Computed values

formula & symmetry & method & remark & result \\
\hline
triclinic Sc₁₀Cu₄Tl₅S₂₀ & #2 & r2SCAN+rVV10 & - & cell volume per atom 21 A^3/atom \\
rhombohedral Bi₃Ba₇KTe₃(101̄0) surface & #146 & r2SCAN+rVV10 & may be polar & surface energy 0.6 J/m2 \\